Calculated properties

According to vdW-DF-cx, a neutral Cu-on-Au antisite (11-fold site) in Au7CuAl2 (I4/mmm) (30-atom cell, from the pure elements) (remark: doubtful: it includes the strain energy of another functional's geometry) has a formation enthalpy of 0.40 eV.
According to MACE-MPA-0 (machine-learned potential), the point defect V_Nb^0 in Nb2BiCsO7 (Pmc2_1) (44-atom cell, from the pure elements) has a formation enthalpy of 10.44 eV.
According to SOGGA, the point defect V_Pt^0 in Al3NiPtRu (P4mm) (24-atom cell, from the pure elements) (remark: doubtful: it includes the strain energy of another functional's geometry) has a formation enthalpy of 2.23 eV.
According to SOGGA11, the point defect V_Al^0 (site 2 of 2) in ordered In0.5Ga0.25Al0.25Sb (Pm) (32-atom cell, from the pure elements) (remark: doubtful: it includes the strain energy of another functional's geometry) has a formation enthalpy of 2.27 eV.
According to PBEsol, the point defect V_Ru^0 (next to 2 Co and 10 Ru) in CoRu5 (R32) (24-atom cell, Ru-rich) has a formation enthalpy of 2.66 eV.
According to r2SCAN, the point defect Sn_Ga^0 in SnGa2La5 (I4/mcm) (32-atom cell, from the pure elements) has a formation enthalpy of -0.64 eV.
According to PBEsol, a neutral Ti-on-Cr antisite in Ti2Cr2C3N (R-3m) (32-atom cell, from the pure elements) (remark: doubtful: the cells may be in different spin or electronic states, so their differences needn't come from the stated change) has a formation enthalpy of -1.89 eV.
At the HSE06 level, a neutral Ag vacancy (next to 2 Ag, 5 Ca and 2 Sr) in SrCa3Ag4 (Pmm2) (32-atom cell, from the pure elements) (remark: doubtful: it includes the strain energy of another functional's geometry) shows a formation enthalpy of 0.72 eV.
At the r²SCAN+SOC level, the point defect Y_Zn^0 in ZnRhY (P31m) (27-atom cell, from the pure elements) (remark: doubtful: it includes the strain energy of another functional's geometry) shows a formation enthalpy of 0.47 eV.
According to MACE-MPA-0 (machine-learned potential), the point defect V_Te^0 in Pb7SSe4Te2 (C2/m) (42-atom cell, from the pure elements) has a formation enthalpy of 1.47 eV.
According to PET-OMAD-S (machine-learned potential), the point defect V_Ag^0 (site 5 of 5) in AlZn3Ag12 (P4/mmm) (32-atom cell, from the pure elements) has a formation enthalpy of 0.81 eV.
At the HSE06 level, the point defect V_Ba^0 in Au3Ba2 (R-3m) (35-atom cell, Au-rich) (remark: doubtful: it includes the strain energy of another functional's geometry) shows a formation enthalpy of 1.09 eV.
According to MACE-MPA-0 (machine-learned potential), a neutral B interstitial in Hf4NO (P-1) (36-atom cell, from the pure elements) has a formation enthalpy of -0.66 eV.
At the PBEsol level, the point defect V_Co^0 in CoFeP4 (P2/m) (24-atom cell, from the pure elements) shows a formation enthalpy of 3.63 eV.
At the rVV10 level, the point defect V_Hf^0 (site 2 of 4) in ordered HfS0.25Se1.5Te0.25 (P3m1) (36-atom cell, from the pure elements) shows a formation enthalpy of 6.88 eV.
According to r²SCAN+rVV10, the point defect V_Se^0 in SnZn2Se4 (I-42m) (35-atom cell, from the pure elements) (remark: doubtful: it includes the strain energy of another functional's geometry) has a formation enthalpy of 2.03 eV.